Task: estimate the r²SCAN ΔSCF on r²SCAN+rVV10 geometries result for an O atom (in C9H22O4V; bonded to C and V; one of 3 alike) of the adsorbed product of the step O-H* + VO(OiPr)3 → O-V(OH)(OiPr)3* on α-cristobalite SiO2(101) surface with 4.9 single silanol groups per nm² (coverage 0.61 per nm²) (remark: not checked against measurements; the product may have lower forms).
Answer: core-level O 1s binding-energy shift (relative to O bonded to C and V in gaseous VO(OiPr)3) 0.38 eV, initial-state part of the O 1s shift (relative to O bonded to C and V in gaseous VO(OiPr)3) 1.33 eV and final-state (screening) part of the O 1s shift (relative to O bonded to C and V in gaseous VO(OiPr)3) -0.95 eV